Calculated properties

DFT (PBEsol) gives monoclinic InGaSe2 (P21/m, monoclinic) (remark: doubtful: it relaxed to a cell whose proportions differ from the given one's by over 8%) a volume of 29 Å³/atom.